{"compound": "HfZr2VS8", "space_group": "No. 21", "method": "WC", "average volume per atom [A^3/atom]": 21}
{"compound": "HfRuRhIn", "space_group": "P-43m", "method": "DFT (PBEsol)", "average volume per atom [A^3/atom]": 16}
{"compound": "ordered In0.8Ga0.2P0.6As0.4", "space_group": "No. 44", "system": "(001) plane strained biaxially by +2%", "method": "DFT (PBEsol)", "average volume per atom [A^3/atom]": 26}
{"compound": "NbMo2O8", "space_group": "No. 164", "system": "with the lattice vectors of CrMo2O8", "method": "DFT (LDA)", "density of states within about 0.4 eV of the Fermi energy [states/eV per atom]": 0.264}
{"compound": "SrY2F8", "space_group": "P4/mmm", "method": "SevenNet-l3i5 (machine-learned potential)", "polycrystalline shear modulus in the Voigt-Reuss-Hill approximation [GPa]": 37.28, "Hill-averaged Young's modulus [GPa]": 94.86, "C11 [GPa]": 148.2, "C12 [GPa]": 49.81, "C13 [GPa]": 33.33, "C33 [GPa]": 107.1}
{"compound": "ordered Cd0.2Hg0.8Se0.6S0.2Te0.2", "space_group": "No. 20", "system": "(010) plane strained biaxially by +1%", "method": "hybrid DFT (HSE06)", "average volume per atom [A^3/atom]": 30}
{"compound": "Pb2CdZnO2S2", "space_group": "P3m1", "method": "TASK", "calculated min. direct gap [eV]": 3.188}
{"compound": "ZrPtAl", "space_group": "P-62m", "system": "-1% uniaxial strain along [1-100]", "method": "DFT (r2SCAN)", "⟨ε_⊥⟩ [%]": 0.395}